At the DFT (r2SCAN) level, Pt substituting for Ru (next to 4 Al, 4 Ru and 4 Ti) in Ti2Ru3Al3 (space group P-4m2) (1 in 12) shows a density of states N(E) averaged over approximately E$_F$ ± 0.4 eV of 0.577 states/eV per atom.
At the DFT (PBEsol) level, $\mathrm{Ti_{Si}}$ (q = 0) (next to 2 Hf, 9 Si and 3 Ti) in ordered Hf$_{0.25}$Ti$_{0.75}$Si$_2$ (space group C222) (36-atom cell) shows a density of states N(E) averaged over approximately E$_F$ ± 0.4 eV of 0.426 states/eV per atom.
According to DFT (PBE), $\mathrm{H_{i}}$ (q = 0) in CV$_2$ (space group P-3m1) (under +2.25% of biaxial strain in the (0001) plane, 27-atom cell) has a density of states N(E) averaged over approximately E$_F$ ± 0.4 eV of 0.615 states/eV per atom.
At the DFT (PBEsol) level, $\mathrm{Al_{Sc}}$ (q = 0) (next to 4 Al and 8 Pd) in Sc$_2$Pd$_3$Al$_3$ (space group P-4m2) (32-atom cell) shows a density of states N(E) averaged over approximately E$_F$ ± 0.4 eV of 0.652 states/eV per atom.
According to MS2, $\mathrm{H_{i}}$ (q = 0) in 2H-TaS$_2$ (space group P6$_3$/mmc) (24-atom cell) has a density of states N(E) averaged over approximately E$_F$ ± 0.4 eV of 0.503 states/eV per atom.
At the DFT (PBEsol) level, a neutral La vacancy in LaRu2As2 (space group I4/mmm) (25-atom cell) shows a density of states N(E) averaged over approximately E$_F$ ± 0.4 eV of 0.466 states/eV per atom.
According to DFT (PBEsol), CoNi$_3$Al$_4$ (space group Im-3m) has a density of states N(E) averaged over approximately E$_F$ ± 0.4 eV of 0.529 states/eV per atom, a spin polarization around the Fermi energy of -9.78 % and a largest on-site spin moment of 0.520 μ_B.
According to DFT (PBEsol), Y_{Ce} in CeCo2Si2 (space group No. 139) (1 out of 5) has a density of states N(E) averaged over approximately E$_F$ ± 0.4 eV of 1.163 states/eV per atom.